Compound  Symmetry  Functional  V/N [Å³/atom]
monoclinic hafnium titanium chromium nitride (HfTiCr2N4)  P2/m  optB88-vdW  9.8